Simulation summary

## Nb7V [I4/mmm]
rev-vdW-DF2 results
D(E) averaged from about 0.2 eV below to about 0.2 eV above EF: 1.550 states/eV per atom

## NbTi2C2N [Amm2]
HSE results
D(E) averaged from about 0.2 eV below to about 0.2 eV above EF: 0.597 states/eV per atom

## ZnPbPAs [R3m]
HSE results
D(E) averaged from about 0.2 eV below to about 0.2 eV above EF: 0.015 states/eV per atom

## Sn2Ge3C [Imm2, #44]
GGA-PBEsol results
D(E) averaged from about 0.2 eV below to about 0.2 eV above EF: 0.127 states/eV per atom
GH: 39.49 GPa
Young's modulus (Voigt–Reuss–Hill average): 99.62 GPa
Poisson's ratio from the Hill-averaged bulk and shear moduli: 0.261
longitudinal wave velocity of the polycrystalline aggregate: 4.548 km/s
aggregate shear-wave velocity VS: 2.585 km/s

## InV2 [I4/mmm, #139]
r2SCAN+rVV10 results
D(E) averaged from about 0.2 eV below to about 0.2 eV above EF: 0.630 states/eV per atom
average electron speed at the Fermi level: 3.820 10⁵ m/s

## Al2PtPd [P4/mmm], on the lattice of Mg2PtPd
GGA-PBEsol results
D(E) averaged from about 0.2 eV below to about 0.2 eV above EF: 0.419 states/eV per atom
average electron speed at the Fermi level: 6.633 10⁵ m/s

## NbHf2CN2 [I4/mmm, #139]
r2SCAN-L results
D(E) averaged from about 0.2 eV below to about 0.2 eV above EF: 0.289 states/eV per atom

## PdMoTi [P4/nmm, #129]
vdW-DF3-opt2 results
D(E) averaged from about 0.2 eV below to about 0.2 eV above EF: 0.656 states/eV per atom

## BaAg5 [P6/mmm]
HSE results
D(E) averaged from about 0.2 eV below to about 0.2 eV above EF: 0.456 states/eV per atom

## CrAu2O2 [P-3m1, #164]
MS-PBEl results
remark: doubtful
D(E) averaged from about 0.2 eV below to about 0.2 eV above EF: 0.368 states/eV per atom

## InHgPTe [R3m, #160]
GGA-PBEsol results
D(E) averaged from about 0.2 eV below to about 0.2 eV above EF: 0.039 states/eV per atom

## SrLaAg2Sb2 [P-3m1], on the lattice of SrLaPd2Sb2
GGA-PBEsol results
D(E) averaged from about 0.2 eV below to about 0.2 eV above EF: 0.370 states/eV per atom

## Ti3Se2Te4 [P-3m1, #164]
HSE03 results
D(E) averaged from about 0.2 eV below to about 0.2 eV above EF: 0.330 states/eV per atom

## Cu2LaMgP2 [P-3m1, #164]
HSEsol results
D(E) averaged from about 0.2 eV below to about 0.2 eV above EF: 0.224 states/eV per atom
GH: 44.35 GPa
Young's modulus (Voigt–Reuss–Hill average): 115.1 GPa
single-crystal elastic constant C11: 217.0 GPa
single-crystal elastic constant C12: 66.77 GPa
single-crystal elastic constant C13: 59.71 GPa

## Ga5Ba [P6/mmm, #191]
HSE results
D(E) averaged from about 0.2 eV below to about 0.2 eV above EF: 0.419 states/eV per atom

## InAlCd4Sr2Si2 [C2, #5]
r2SCAN+D4 results
D(E) averaged from about 0.2 eV below to about 0.2 eV above EF: 0.213 states/eV per atom

## V2WC2 [R-3m, #166], fixed TiV2C2 cell
optB86b-vdW results
D(E) averaged from about 0.2 eV below to about 0.2 eV above EF: 0.706 states/eV per atom

## PbZn2O4 [Cmmm, #65]
TPSS results
D(E) averaged from about 0.2 eV below to about 0.2 eV above EF: 0.127 states/eV per atom

## CuNbTi2 [Fm-3m, #225]
AM05 results
D(E) averaged from about 0.2 eV below to about 0.2 eV above EF: 0.906 states/eV per atom
average electron speed at the Fermi level: 2.758 10⁵ m/s

## Cu2ScMg [Fm-3m, #225]
revTPSS results
D(E) averaged from about 0.2 eV below to about 0.2 eV above EF: 0.675 states/eV per atom
average electron speed at the Fermi level: 4.980 10⁵ m/s

## AgZrGe2 [P4/nmm, #129]
DFT-LDA results
remark: doubtful
D(E) averaged from about 0.2 eV below to about 0.2 eV above EF: 0.436 states/eV per atom

## InGa2NSb2 [Cm]
vdW-DF3-opt1 results
D(E) averaged from about 0.2 eV below to about 0.2 eV above EF: 0.159 states/eV per atom

## V5Si [Cmmm, #65]
r²SCAN results
D(E) averaged from about 0.2 eV below to about 0.2 eV above EF: 0.841 states/eV per atom

## InCuTe2 [R3m, #160]
GGA-PBEsol results
D(E) averaged from about 0.2 eV below to about 0.2 eV above EF: 0.135 states/eV per atom
energy per atom referenced to the I-42d structure: 43.56 meV per atom